Simulation summary

crystal; symmetry; method; lattice parameter a [Å]; lattice parameter c [Å]
Zr2Pt3Se10; P-3m1, no. 164; r2SCAN+D3(BJ); 3.738; 28.34
La2Ir3PtSn4; P-4m2, no. 115; r2SCAN; 4.511; 10.87